Computed values

La2Au4ZnGa3 (space group P-4m2), substitutional lithium impurity at the gallium site (Li_Ga) (5-fold site), site fraction 1/12 | DFT-HSE06 | electronic density of states near the Fermi level (within about 0.4 eV): 0.470 states/eV per atom
Nb2TaVGe4Sb4 (space group I4mm) | DFT-HSE06 (remark: doubtful: it includes the strain energy of another functional's geometry) | formation enthalpy: -0.3 eV/atom